Simulation summary

formula	symmetry	functional	remark	electron effective mass [electron masses]
TlRhF6	R-3, no. 148	r2SCAN+SOC	-	0.83
SrMgO2	P4/nmm	DFT-LDA	-	0.42
Ag3SnF7	Cm	r2SCAN meta-GGA	-	0.50
InAl5P6	P3m1, no. 156	LAK	-	0.38
ZrSi2O6	P-31m, no. 162	DFT (PBEsol)	-	0.99
MgAl2Se4	I422	TASK	-	0.25
ordered Ga0.25Al0.75P0.75Sb0.25	Amm2, no. 38	TASK	doubtful	0.26
VInSbF6	P3, no. 143	DFT-LDA	-	0.90
Ba2GaTaO6	P4/mmm, no. 123	DFT-LDA	doubtful	0.42
Cd2ZnSeTe2	P3m1, no. 156	revTPSS	-	0.08
Ga3Al4As7	I-4m2	r2SCAN meta-GGA	-	0.13
ordered K0.5Na0.5ZnP	P-3m1, no. 164	DFT-LDA	doubtful	0.14